DFT results

tetragonal Zr3Au2In (P4/mmm), (110) surface plane, 8.7 Å film
functional: HSEsol
electronic density of states near the Fermi level (within about 0.2 eV): 0.799 states/eV per atom

trigonal RuCo2Ag (P3m1)
functional: r²SCAN+rVV10
electronic density of states near the Fermi level (within about 0.2 eV): 0.766 states/eV per atom
average Fermi velocity: 3.573 10⁵ m/s
DOS spin polarization near EF: -26.86 %
maximum site-projected spin moment: 1.998 μB

monoclinic Ti4TaRu (C2/m), (010) surface plane, 6.7 Å film
functional: r2SCAN
electronic density of states near the Fermi level (within about 0.2 eV): 1.315 states/eV per atom

MnFeAs (F-43m)
functional: r2SCAN
remark: doubtful
electronic density of states near the Fermi level (within about 0.2 eV): 0.811 states/eV per atom
average Fermi velocity: 1.313 10⁵ m/s
DOS spin polarization near EF: 95.08 %
second-order elastic constant C11: 37.28 GPa
second-order elastic constant C12: -23.40 GPa
second-order elastic constant C44: 64.52 GPa

tetragonal W2RuPt (I4/mmm), (100) surface plane, 3.9 Å film
functional: r2SCAN
electronic density of states near the Fermi level (within about 0.2 eV): 0.751 states/eV per atom

orthorhombic RuWO5 (Pmma), (100) surface plane, 3.8 Å film
functional: PBEsol
remark: doubtful
electronic density of states near the Fermi level (within about 0.2 eV): 0.510 states/eV per atom

MnFeSn4 (I422), (100) surface, 6.5 Å film
functional: HISS
electronic density of states near the Fermi level (within about 0.2 eV): 0.472 states/eV per atom
DOS spin polarization near EF: 15.70 %
maximum site-projected spin moment: 4.129 μB

rhombohedral ScRh4Ga3 (R-3m), (10-10) surface plane, 6.2 Å film
functional: r2SCAN
electronic density of states near the Fermi level (within about 0.2 eV): 0.468 states/eV per atom

orthorhombic TiCoP (Pnma), (001) surface plane, 13.5 Å film
functional: LDA
electronic density of states near the Fermi level (within about 0.2 eV): 0.699 states/eV per atom

rhombohedral MgYPd4Sn2 (R-3m), (10-10) surface plane, 4.0 Å film
functional: optPBE-vdW
electronic density of states near the Fermi level (within about 0.2 eV): 0.606 states/eV per atom

Ti3Mo2Zn (P4/mmm), (101) surface, 9.0 Å film
functional: r²SCAN+SOC
remark: doubtful: the average over energy may be far from the value at the Fermi level itself, and can even change the other way
electronic density of states near the Fermi level (within about 0.2 eV): 1.038 states/eV per atom

tetragonal Cu2Ge (P4/nmm), (001) surface plane, 11.9 Å film
functional: PBEsol
remark: doubtful
electronic density of states near the Fermi level (within about 0.2 eV): 0.394 states/eV per atom

monoclinic ordered ScPtGa1.5Al0.5 (Cm), (010) surface plane, 4.2 Å film
functional: r²SCAN+SOC
electronic density of states near the Fermi level (within about 0.2 eV): 0.675 states/eV per atom

monoclinic TaSnSSe3 (Pm), nanosheet, 2 layers
functional: LDA
electronic density of states near the Fermi level (within about 0.2 eV): 0.402 states/eV per atom

hexagonal NbIr3 (P63/mmc), (0001) surface plane, 8.9 Å film
functional: rev-vdW-DF2
electronic density of states near the Fermi level (within about 0.2 eV): 0.768 states/eV per atom

UAsTe (P4/nmm), (100) surface, 4.1 Å film
functional: PBEsol
electronic density of states near the Fermi level (within about 0.2 eV): 2.168 states/eV per atom
DOS spin polarization near EF: 99.29 %
maximum site-projected spin moment: 1.170 μB

rhombohedral Sc3Rh4Cu (R-3m)
functional: r2SCAN
electronic density of states near the Fermi level (within about 0.2 eV): 0.390 states/eV per atom

YNi2Sb2, (100) film, about 9 Å thick (on the ordered crystal's own axes), with Cu for the outermost Ni
functional: HSEsol
electronic density of states near the Fermi level (within about 0.2 eV): 0.396 states/eV per atom

TaNbC2 (R3m), (11-20) surface, 6.2 Å film
functional: PBEsol
electronic density of states near the Fermi level (within about 0.2 eV): 0.398 states/eV per atom

monoclinic Ca3Zn2Ge4 (C2/m), (010) surface plane, 6.3 Å film
functional: optB88-vdW
electronic density of states near the Fermi level (within about 0.2 eV): 0.510 states/eV per atom

Mg3Rh2Cu (P4/mmm)
functional: optB88-vdW
electronic density of states near the Fermi level (within about 0.2 eV): 0.334 states/eV per atom

tetragonal Ta6Mo (I4/mmm), (001) surface plane, 11.5 Å film
functional: r²SCAN+SOC
electronic density of states near the Fermi level (within about 0.2 eV): 0.964 states/eV per atom

Ag2CrO2 (P-3m1), (10-10) surface, 7.6 Å film
functional: HSE06
electronic density of states near the Fermi level (within about 0.2 eV): 0.134 states/eV per atom
DOS spin polarization near EF: 37.10 %
maximum site-projected spin moment: 2.613 μB

monoclinic LaAg5Zn7 (C2), (100) surface plane, 13.7 Å film
functional: HSE06
electronic density of states near the Fermi level (within about 0.2 eV): 0.403 states/eV per atom

tetragonal Pd5SnTe2 (I4/mmm), nanosheet, 1 layer
functional: optB88-vdW
electronic density of states near the Fermi level (within about 0.2 eV): 0.425 states/eV per atom

Ta5W4Al (P4/mmm), (101) surface, 9.6 Å film
functional: optB88-vdW
electronic density of states near the Fermi level (within about 0.2 eV): 0.748 states/eV per atom

ZrGaSe (P4/nmm)
functional: HISS
electronic density of states near the Fermi level (within about 0.2 eV): 0.318 states/eV per atom

rhombohedral CaNbO3 (R3c), (11-20) surface plane, 8.3 Å film
functional: r2SCAN
electronic density of states near the Fermi level (within about 0.2 eV): 0.358 states/eV per atom

monoclinic V6Mo (C2/m), (100) surface plane, 17.8 Å film
functional: PBEsol
electronic density of states near the Fermi level (within about 0.2 eV): 1.444 states/eV per atom

hexagonal Nb2CoAl3 (P63/mmc), (10-10) surface plane, 4.4 Å film
functional: PBEsol+SOC
electronic density of states near the Fermi level (within about 0.2 eV): 0.872 states/eV per atom
maximum site-projected spin moment: 0.471 μB
maximum on-site orbital magnetic moment (absolute value): 0.041 μB

Mg4Ag3Sn (R-3m), (11-20) surface, 9.5 Å film
functional: HSE06
remark: doubtful
electronic density of states near the Fermi level (within about 0.2 eV): 0.307 states/eV per atom

hexagonal TiTaAlN (P-6m2), (11-20) surface plane, 4.5 Å film
functional: HSE12s+SOC
electronic density of states near the Fermi level (within about 0.2 eV): 0.403 states/eV per atom